Simulation summary

Ag$_{2}$ZnAsSe$_{3}$S (P1) was studied in BEEF-vdW (remark: doubtful: it includes the strain energy of another functional's geometry), where its energy of mixing from Ag2ZnAsS4 and Ag2ZnAsSe4 in the I-4 structure equals 2.123 meV/atom.